Calculated properties

Within PET-OMat-S (machine-learned potential), ordered PtGe0.5Si0.5 (100) (Pmn21) (3.6 Å film) is found to have a surface energy per unit area of 0.83 J/m^2.

Within SevenNet-l3i5 (machine-learned potential), the (11-20) surface of Ti2Co2NiSi4 (P3m1) (5.6 Å film) is found to have a surface energy per unit area of 1.66 J/m^2.

NbSi6W2 (001) (C2/m) (9.0 Å film) was studied in PBE, where its surface energy per unit area equals 2.51 J/m^2.

Within MACE-MPA-0 (machine-learned potential), CoOPdSe (11-20) (R3m) (4.8 Å film) is found to have a surface energy per unit area of 0.47 J/m^2.

Within RPBE, As2Ni2Sr (101) (I4/mmm) (11.4 Å film) (remark: doubtful: it includes the strain energy of another functional's geometry) is found to have a surface energy per unit area of 0.66 J/m^2.

LaO3Y (11-20) (P3m1) (5.7 Å film) was studied in PBE (remark: doubtful: it includes the strain energy of another functional's geometry), where its surface energy per unit area equals 1.11 J/m^2.

Within PET-MAD-S 1.6 (machine-learned potential), Mo2Nb2W (100) (C2/m) (13.0 Å film) is found to have a surface energy per unit area of 2.69 J/m^2.

Hf2MgO5 (010) (Cmcm) (10.4 Å film) was studied in PW91 (remark: doubtful: it includes the strain energy of another functional's geometry), where its surface energy per unit area equals 1.85 J/m^2.

Within optB88-vdW, the (11-20) surface of SrLa (P-6m2) (11.6 Å film) (remark: doubtful: it includes the strain energy of another functional's geometry) is found to have a surface energy per unit area of 0.85 J/m^2.

Within PBE+D3, the (101) surface of defect stannite ZnIn2Se4 (I-42m) (5.2 Å film) (remark: doubtful: it includes the strain energy of another functional's geometry) is found to have a surface energy per unit area of 0.50 J/m^2.

Ru2TaTi (110) (P4/mmm) (4.3 Å film) was studied in PBEsol, where its surface energy per unit area equals 2.47 J/m^2.

C54 Si2Ti (100) (4.8 Å film) was studied in LDA (remark: doubtful: it includes the strain energy of another functional's geometry), where its surface energy per unit area equals 2.29 J/m^2.